Calculated properties

formula	symmetry	system	theory	remark	result
Hf3GaC	Cmcm	-	DFT-r2SCAN	-	theoretical density 12.09 g cm⁻³; decomposition energy ΔE_d (compound minus competing phases) -32 meV per atom; cohesive energy per atom 6.68 eV per atom; DOS(E_F) 0.47 per eV per atom
Zn4Mo4O15(O2)	No. 8	-	DFT-r2SCAN	-	theoretical density 4.73 g cm⁻³; cohesive energy per atom 4.90 eV per atom
sodium tetrachloromercurate (Na2HgCl4)	No. 227	(310) slab	r²SCAN+rVV10	about 0.6 eV less on a face of like energy	ionization potential (semilocal DFT) 7.58 eV; semilocal electron affinity χ = E_vac − E_C 4.56 eV
LiCoNi	P-3m1	-	DFT-r2SCAN	-	theoretical density 5.96 g cm⁻³; decomposition energy ΔE_d (compound minus competing phases) 101 meV per atom; cohesive energy per atom 3.57 eV per atom; DOS(E_F) 0.80 per eV per atom
NbVO5	No. 85	-	DFT-HSE06	-	computed energy gap 3.23 eV
TiRu2Zn2	I4/mmm	-	DFT-r2SCAN	-	atomic volume 13.9 A^3/atom
Co3Ga2Sb	P4/nmm	(001) surface	DFT-r2SCAN	-	WF 4.49 eV
Na2BaCuGaSi3	No. 31	-	DFT-r2SCAN	-	G 23 GPa; elastic modulus 57 GPa
Ta4Pt2C3	No. 164	spin polarization neglected	DFT-r2SCAN	-	theoretical density 16.29 g cm⁻³; cohesive energy per atom 7.93 eV per atom; DOS(E_F) 0.454 per eV per atom
FeCoB8	No. 31	-	DFT-r2SCAN	-	largest atomic magnetic moment 0.85 μ_B; saturation magnetization 0.24 T; unsigned degree of spin polarisation at E_F 47 %; E(lowest non-FM order) − E(FM) 26 meV per magnetic atom
RbAc4Sb3S2	No. 160	-	DFT-HSE06	-	computed energy gap 0.59 eV
Rb3Gd2ScO6	C2/m	-	r²SCAN+rVV10	-	bulk elastic modulus 94 GPa
Ga2AlSe3	No. 162	-	r²SCAN+rVV10	-	heat of formation -0.71 eV per atom
tetracalcium aluminoferrite (Ca2FeAlO5)	No. 26	-	r²SCAN+U	-	computed direct band gap 2.42 eV
Sr3Bi3Ge3(OH)2Se9F	No. 12	-	r²SCAN+rVV10	-	net magnetic moment μ 0.00 μB per atom
(010)-oriented B3AsP2 surface	No. 36	-	r²SCAN+rVV10	-	E_surf 1.67 J/m2
TaMnIr2	No. 123	-	DFT-r2SCAN	-	v_F (rms) 4.77 10⁵ m/s; a-axis plasma energy ħω_p 5.07 eV; ω_p,b 5.07 eV; ω_p,c 5.34 eV
SrB2O3F2	No. 157	-	DFT-HSE06	-	computed direct band gap 9.28 eV; computed band gap with SOC 9.16 eV
MnNi2Pt3	No. 47	-	DFT-r2SCAN	-	computed energy gap 0.00 eV
MnTiF8	No. 12	-	r²SCAN+rVV10	-	G 25 GPa; elastic modulus 61 GPa
Ge3Nb3O14	No. 2	-	DFT-r2SCAN	-	theoretical density 5.40 g cm⁻³; decomposition energy ΔE_d (compound minus competing phases) 129 meV per atom; cohesive energy per atom 5.74 eV per atom
Na2CdSiS4	No. 121	-	DFT-HSE06	-	net magnetic moment μ 0.00 μB per atom
Ba3Ca(PF6)8	No. 42	-	HSE06+D3	-	theoretical density 3.02 g cm⁻³
Si39C41	P1	-	DFT-HSE06	-	computed energy gap 3.14 eV